| Crystal | Space group | Method | Elastic constant C44 [GPa] |
|---|---|---|---|
| Ru4GeV | P-6 | PET-OMat-S (machine-learned potential) | 95.34 |